Computed values

formula, space group, case, theory, remark, enthalpy of formation [eV atom⁻¹]
Zr₂TiSe₆, No. 162, -, DFT (LDA), doubtful: it includes the strain energy of another functional's geometry, -1.29
TaRh₆Pt₅, No. 65, -, MACE-MPA-0 (machine-learned potential), -, -0.25
Pb₂CdO₂I₂, No. 12, -, hybrid DFT (HSE06), doubtful: it includes the strain energy of another functional's geometry, -0.99
Ba₃EuH₄Cl₄, No. 107, -, PET-OMat-S (machine-learned potential), -, -1.65
Hf₃Zr₂SSe₉, No. 8, "2D form, 1L", r2SCAN+D3(BJ), -, -1.51
Rh₂P₂SeS, No. 4, -, DFT (r2SCAN), -, -0.78
ZrSn₂S₅Se, No. 8, "2D form, 1L", PET-OMat-S+D3(BJ) (machine-learned potential), -, -0.75
CoV₂S₄, No. 12, -, DFT (r2SCAN), -, -0.96
K₂LaReN₄, No. 82, -, optPBE-vdW, doubtful: it includes the strain energy of another functional's geometry, -0.72
Zr₂AuZn, No. 123, -, PET-MAD-S 1.6 (machine-learned potential), -, -0.41
Sr₃PtAlIn₂Sn₂, No. 38, -, r2SCAN-L, -, -0.64
LuMn₂C₂, No. 70, -, MACE-MPA-0 (machine-learned potential), -, -0.39
orthorhombic copper germanide, -, -, SevenNet-0 (machine-learned potential), -, -0.01
Sc₆BiSb₃Te₂, No. 5, -, DFT (r2SCAN), -, -1.17
TbScGe, No. 139, -, DFT (r2SCAN), -, -0.84
Ba₅SrS₅O, No. 8, -, r2SCAN+D3(BJ)-ATM, -, -2.50
PdNb₂S₃Se₃, No. 8, -, rev-vdW-DF2, -, -0.85
Ge₄SeSTe₂, -, 2D form, DFT (LDA), doubtful: it includes the strain energy of another functional's geometry, -0.04
tetragonal scheelite BiVO4, I41/a, -, r2SCAN+D3(BJ)-ATM, -, -2.14
In₂Ga₃P₄As, No. 8, -, DFT (r2SCAN), -, -0.43
copper vanadium selenide, No. 215, -, DFT (r2SCAN), -, -0.58
Ir₂Rh₇, No. 162, -, PET-OMat-S (machine-learned potential), -, -0.02
TaNbAsP, Cm, -, BLYP, doubtful: it includes the strain energy of another functional's geometry, -0.60
MnFe₃Te₄, No. 215, -, DFT (r2SCAN), not the ground state; doubtful, -0.01
Ca₂Ta₂Ni₁₁Pd, No. 139, -, DFT (PBEsol), -, -0.15
AuCu₅, No. 65, -, mBEEF, doubtful: it includes the strain energy of another functional's geometry, -0.05
Sr2CoReO6, P21/c, -, DFT (PBEsol), not the ground state, -2.15
Ti₄SnBiN₂, No. 187, -, AM05, doubtful: it includes the strain energy of another functional's geometry, -1.16
PtCuAl, No. 216, -, r2SCAN+SOC, -, -0.45
SnPtS2Se2, C2, -, optB88-vdW, doubtful: it includes the strain energy of another functional's geometry, -0.19
MgNi6As3P, P-6m2, -, DFT (r2SCAN), -, -0.39
Ga₂Al₃O₈, No. 12, -, r2SCAN+D3(BJ), -, -2.65